Calculated properties

r2SCAN run on CoAl in Pm-3m, #221, [111] tensile test under a steady hydrostatic tensile preload of 2 GPa, otherwise free to deform, stress and strain zeroed after preloading (remark: run without spin, though a magnetic state lies lower at the highest stress) finished: d(Co–Al) of the most stretched bond at tensile strain ε = 0% = 2.450 Å, d(Co–Al) of the most stretched bond at tensile strain ε = 1% = 2.475 Å, d(Co–Al) of the most stretched bond at tensile strain ε = 2.5% = 2.512 Å, d(Co–Al) of the most stretched bond at tensile strain ε = 5% = 2.573 Å, d(Co–Al) of the most stretched bond at tensile strain ε = 7.5% = 2.634 Å, d(Co–Al) of the most stretched bond at tensile strain ε = 10% = 2.695 Å